Simulation summary

r2SCAN gives tetragonal dysprosium orthoniobate (remark: 4f moments left out) a magnetization M of 0.00 μB/atom.

r²SCAN, with independent particles gives SrThOs2Ir2B4 in No. 22 an Im(ñ) of the film at 193 nm of 1.82, a Re(ñ) of the film at 193 nm of 2.07 and a thickness needed to block 193 nm light to OD 3 of 58 nm.

Ziman's formula (on r²SCAN's electron-phonon coupling, with PBEsol's spin-orbit correction) predicts that HfZrSi in No. 69 (spin-orbit: if heavy) has a phonon-limited TCR at 300 K (r2SCAN, including any SOC correction) of 0.374 % per K.

DD-r²SCANH with spin-orbit coupling gives zinc carbodiimide (ZnCN2) in No. 122 an E_g^dir − E_g (DD-r2SCANH) of 0.43 eV.

optB86b-vdW predicts that joséite-B (Bi4Te2S) has a V/N of 32.5 Å³ per atom.

HSE06 gives SbAs3O6 in No. 212 a formation energy of -1.23 eV atom⁻¹.

r2SCAN gives Pd4AuO5 in No. 84 a bulk modulus B_0 of 171 GPa.

scattering in proportion to the density of states in r²SCAN with spin-orbit coupling gives Li3ScTi4Co2Ni3Ge5 in No. 5 (temperature: 600, doping: 21) a S (n-type, 10²¹ cm⁻³, 600 K, 1/τ ∝ DOS) of -111 uV/K and a Seebeck coefficient at 600 K and a hole concentration of 10²¹ cm⁻³ with a scattering rate proportional to the density of states of 216 uV/K.

r²SCANh gives LaSiN2F in C2221 an ε(0) of 16.9.

r2SCAN gives Zn2PtO4 in No. 91 a bulk modulus B_0 of 179 GPa.

the bands' velocities (r²SCAN, with PBEsol's spin-orbit correction) predicts that La5AuTe4 in No. 139 (spin-orbit: if heavy) has a Drude plasma frequency calculated with r2SCAN of 2.48 eV.

HSE06 predicts that LiAlGe2Si5As2 in No. 156 has a computed bandgap of 0.30 eV.

r²SCANh gives TaNbO5 in Cc (remark: without LO-TO splitting) an ω_max(Γ) of 965 cm⁻¹.

HSE06 gives Cs3TaO2(O2)2 in No. 42 a formation energy of -1.75 eV atom⁻¹.

r²SCAN, with independent particles gives Y4Rh7As6 in Im-3m an Im(ñ) of the film at 365 nm of 2.12 and a Re(ñ) of the film at 365 nm of 2.64.

rev-vdW-DF2 predicts that LiSn in No. 63 has a mass per unit volume of 4.77 g cm⁻³ and a N(E_F) of 0.231 per eV per atom.

r²SCAN+rVV10 predicts that MoN2H2 in No. 194 has a formation energy of -0.56 eV atom⁻¹.

r²SCAN+U predicts that copper(II) titanate (CuTiO3) in No. 14 has a mass per unit volume of 5.17 g cm⁻³.

r2SCAN gives FePtSb6 in Pn-3 a rigidity modulus of 65 GPa and an E of 158 GPa.

HSE06 gives Sc2O3 in Pna21 a computed direct band gap of 6.03 eV. In the lab, Sc2O3 (cubic, Ia-3) shows a band gap of 6.0 eV.

r2SCAN gives β-Ga2O3 in C2/m a formation energy of -2.09 eV atom⁻¹. Experiment gives it a formation enthalpy of -1089.1 kJ/mol, or -2.2576 eV/atom (monoclinic, 298 K).

HSEsol predicts that Ba3GaN3 in No. 14 has a computed direct band gap of 2.33 eV, a mass per unit volume of 6.48 g cm⁻³ and an E_hull (compound itself excluded from the hull) of 51 meV atom⁻¹.

r2SCAN gives Hf3Al7Si2 in I-4m2 a rigidity modulus of 102 GPa and an E of 238 GPa.

AMSET without the carriers' screening of phonons (r²SCAN's bands fitted to HSE06's, with spin-orbit coupling) predicts that SnGe3Se4 in R3m (temperature: 900, bands: hse06, carriers: electrons, doping: 19) has an AMSET-calculated electron mobility μ_e at 900 K of 69 cm²/(V s), an electron mobility μ_e at 900 K along the second-highest-mobility axis (AMSET) of 63 cm²/(V s), a POP share of the total electron scattering rate at 900 K (pure crystal) of 77 %, an electron POP scattering rate at 900 K (undoped crystal) of 76.7 per ps, an electron mobility at n = 10¹⁹ cm⁻³ and 900 K (AMSET) of 68 cm²/(V s) and an electron conductivity σ_n at 900 K (10¹⁹ electrons/cm³, AMSET) of 156 S/cm.